DFT results

LAK on r2SCAN geometries run on amorphous Ga-Zn oxide (Ga:Zn = 5:1), Zn atom (bonded to 5 O; 3.89 Å from the defect) at an O vacancy (charge +2; the missing O was bonded to 3 Ga; nearest metals Ga at 1.9 Å, Ga at 2.6 Å, Ga at 2.8 Å, Ga at 3.0 Å and Ga at 3.0 Å) (remark: such values missed their lab check; a learned potential made the glass; includes a lasting rearrangement of the glass) finished: ⁶⁷Zn NMR quadrupolar coupling parameter C_Q = 30.9 MHz
HSE06 on r2SCAN geometries run on non-crystalline In–Ga–Zn oxide with [In]:[Ga]:[Zn] = 2:1:3, Zn atom (bonded to 4 O; 2.76 Å from the defect) at an O vacancy holding one H (charge -1; as H on metal; the missing O was bonded to 2 In and 2 Zn; nearest metals In at 2.2 Å, In at 2.3 Å, Zn at 2.4 Å, Ga at 2.9 Å and Zn at 3.0 Å) (remark: such values missed their lab check; a learned potential made the glass; it may ionize in a larger cell; metals trap two of the electrons, and in HSE06 such forms are almost never as stable as charge +1) finished: ⁶⁷Zn NMR quadrupolar coupling parameter C_Q = 16.8 MHz
HSE06 on r2SCAN geometries run on amorphous gallium zinc oxide with an atomic Ga:Zn ratio of 2:1, Zn atom (bonded to 3 O; 3.02 Å from the defect) at an O vacancy (charge +2; the missing O was bonded to 2 Ga and 1 Zn; nearest metals Zn at 2.6 Å, Zn at 3.0 Å, Ga at 3.1 Å, Ga at 3.2 Å and Ga at 3.6 Å) (remark: such values missed their lab check; a learned potential made the glass) finished: ⁶⁷Zn NMR quadrupolar coupling parameter C_Q = 55.1 MHz
r2SCAN meta-GGA run on amorphous In-Zn oxide (In:Zn = 1:1), Zn atom (bonded to 4 O; 3.26 Å from the defect) at an O vacancy holding two H (charge 0; as two H on metals; the missing O was bonded to 3 In and 1 Zn; nearest metals Zn at 1.9 Å, In at 2.1 Å, In at 2.2 Å, In at 2.8 Å and In at 3.0 Å) (remark: such values missed their lab check; a learned potential made the glass) finished: ⁶⁷Zn NMR quadrupolar coupling parameter C_Q = 26.3 MHz, EFG asymmetry parameter η = 0.78
r2SCAN with semicore states run on amorphous gallium zinc oxide with an atomic Ga:Zn ratio of 1:2, Zn atom (bonded to 4 O at 1.88 to 2.26 Å), melt-quench model no. 5, without defects (remark: such values missed their lab check; a learned potential made the glass) finished: ⁶⁷Zn NMR quadrupolar coupling parameter C_Q = 38.4 MHz
HSE06 on r2SCAN geometries run on amorphous indium zinc oxide with an atomic In:Zn ratio of 1:2, Zn atom (bonded to 5 O; to 4 O without the defect; 3.92 Å from the defect) at an O vacancy with one H 3.9 Å away (charge -1; as H on metal; the missing O was bonded to 1 In and 3 Zn; the metals nearest to the vacant site are In at 1.7 Å, Zn at 1.8 Å, In at 2.4 Å, In at 2.5 Å and Zn at 3.2 Å) (remark: such values missed their lab check; a learned potential made the glass; it may ionize in a larger cell; metals trap two of the electrons, and in HSE06 such forms are almost never as stable as charge +1; includes a lasting rearrangement of the glass) finished: ⁶⁷Zn NMR quadrupolar coupling parameter C_Q = 22.6 MHz
r2SCAN meta-GGA run on non-crystalline In–Ga–Zn oxide with [In]:[Ga]:[Zn] = 1:1:4, Zn atom (bonded to 5 O; 3.98 Å from the defect) at an O vacancy (charge +2; the missing O was bonded to 2 In and 2 Zn; nearest metals Zn at 2.2 Å, Zn at 2.2 Å, Ga at 2.7 Å, In at 2.8 Å and In at 2.9 Å) (remark: such values missed their lab check; a learned potential made the glass) finished: ⁶⁷Zn NMR quadrupolar coupling parameter C_Q = 32.5 MHz, EFG asymmetry parameter η = 0.73
LAK on r2SCAN geometries run on non-crystalline In–Ga–Zn oxide with [In]:[Ga]:[Zn] = 2:3:1, Zn atom (bonded to 4 O; 3.89 Å from the defect) at interstitial H (charge -1; as a hydroxyl; nearest metals In at 2.6 Å, In at 2.7 Å, In at 2.7 Å, In at 2.8 Å and In at 2.9 Å) (remark: such values missed their lab check; a learned potential made the glass; it may ionize in a larger cell; metals trap two of the electrons, and in HSE06 such forms are almost never as stable as charge +1; includes a lasting rearrangement of the glass) finished: ⁶⁷Zn NMR quadrupolar coupling parameter C_Q = -19.7 MHz
HSE06 on r2SCAN geometries run on amorphous gallium zinc oxide with an atomic Ga:Zn ratio of 1:1, Zn atom (bonded to 4 O; 2.38 Å from the defect) at an O vacancy (charge +2; the missing O was bonded to 2 Ga and 2 Zn; nearest metals Ga at 2.2 Å, Zn at 2.4 Å, Zn at 2.5 Å, Ga at 2.6 Å and Ga at 3.2 Å) (remark: such values missed their lab check; a learned potential made the glass) finished: ⁶⁷Zn NMR quadrupolar coupling parameter C_Q = -33.6 MHz
LAK on r2SCAN geometries run on non-crystalline In–Ga–Zn oxide with [In]:[Ga]:[Zn] = 1:3:6, Zn atom (bonded to 4 O at 1.96 to 2.09 Å), melt-quench model no. 6, without defects (remark: such values missed their lab check; a learned potential made the glass) finished: ⁶⁷Zn NMR quadrupolar coupling parameter C_Q = 48.4 MHz
r2SCAN meta-GGA run on amorphous gallium zinc oxide with an atomic Ga:Zn ratio of 1:5, Zn atom (bonded to 4 O; 3.12 Å from the defect) at an O vacancy holding one H (charge -1; as H on metal; the missing O was bonded to 5 Zn; nearest metals Zn at 2.0 Å, Zn at 2.0 Å, Zn at 2.2 Å, Zn at 2.4 Å and Zn at 2.5 Å) (remark: such values missed their lab check; a learned potential made the glass; it may ionize in a larger cell; metals trap two of the electrons, and in HSE06 such forms are almost never as stable as charge +1) finished: ⁶⁷Zn NMR quadrupolar coupling parameter C_Q = 21.4 MHz, EFG asymmetry parameter η = 0.19
LAK on r2SCAN geometries run on glassy InGaZnO4, Zn atom (neighbours O at 1.83, 1.86 and 1.97 Å; nearest metal Zn at 2.76 Å; 3.94 Å from the defect) at interstitial H (charge +1; as a hydroxyl; nearest metals Zn at 2.6 Å, In at 2.6 Å, Ga at 2.6 Å, In at 2.7 Å and Zn at 2.8 Å) (remark: such values missed their lab check; a learned potential made the glass; includes a lasting rearrangement of the glass) finished: ⁶⁷Zn NMR quadrupolar coupling parameter C_Q = 52.3 MHz, EFG asymmetry parameter η = 0.63